First-principles data

| Crystal | Symmetry | Case | Functional | Onset of strong absorption (10 per μm) [eV] | Reflectance at 589 nm [%] | Refractive index at 589 nm | Extinction coefficient at 589 nm | Refractive index at 193 nm | Extinction coefficient at 193 nm |
|---|---|---|---|---|---|---|---|---|---|
| monoclinic Pb3MoO6 | C2/m | -2% equibiaxial strain in (001) | HSE12s | 3.152 | 22.67 | 2.818 | 0.000 | 2.067 | 1.476 |